Calculated properties

Task: estimate the ωB97M-V/SMD//B3LYP-D4 result for the aqueous cleavage of the Ti-O bond of Ti(OH)3-OTi(OH)3 (a cluster model of TiO2) by H2O2 (keeping its O-O bond) (3 further explicit waters, etchant at 1 mol/L, a path on which the metal first binds the new group) (remark: this method missed its lab check; includes the metal's uptake of water; the metal may hold too few waters; forms with a further bridge, which can be much lower, were left out).
Answer: ΔE_elec of TS4 (Ti–O cleavage) vs. separated reactants -71.6 kJ mol⁻¹

Q: What does ωB97M-V/SMD//B3LYP-D4 give for silicon–carbon bond scission by the NH₂O⁻ ion in water for SiC or SiCO modeled as the cluster SiF₃-CH₂SiH₃ (3 further explicit waters, etchant at 1 mol/L, associative path) (remark: this method missed its lab check)?
A: The electronic energy ΔE of transition state 4 (H transfer) with respect to the free reactants is -15.4 kJ mol⁻¹, the E_rel of intermediate 4 (adduct, electronic energy, zero at isolated reactants) is -113.4 kJ mol⁻¹, the electronic energy of the fifth transition state relative to the separated reactants (Si-C breaks and H transfer) is -22.0 kJ/mol and the electronic energy change from the isolated reactants to the product complex is -208.7 kJ mol⁻¹.